Q: What does r2SCAN+rVV10 give for a surface Pd atom (bonded to 9 Pd, and to N and Ti of the adsorbate; 0.2 Å above the adsorbate-free surface's top heavy atom; one of 2 alike) beside the adsorbed product of the step Ti(NMe2)4 → Ti(NMe2)3* + NMe2* on bare Pd(111) (coverage 0.95 per nm²) (remark: the product may have lower forms)?
A: The minimum bond distance r_min(Pd–Pd) is 2.72 angstrom, the d_max(Pd–Pd) is 2.90 angstrom, the Pd–N(ads) bond length is 2.23 angstrom and the Pd–Ti(ads) bond length is 2.66 angstrom.